Simulation summary

Task: estimate the PBEsol, harmonic result for Au1 Ga1 Hf1 (P63mc) (element: Au).
Answer: DFT-PBEsol per-axis ⟨u²⟩^(1/2) of Au at T = 298 K 0.076 angstrom